DFT results

GGA-PBEsol run on tetragonal FePt6Ni [P4/mmm, no. 123] finished: formation energy = -0.14 eV atom⁻¹